We ran DFT (PBEsol) on sulfur-site carbon neighboring sulfur-site carbon in molybdenite (molybdenum disulfide) (P6_3/mmc) (2H structure, lattice constants fixed to experiment, defect charge 0, point group D_3h) and found that its C-C bond distance at the defect site is 1.693 Å.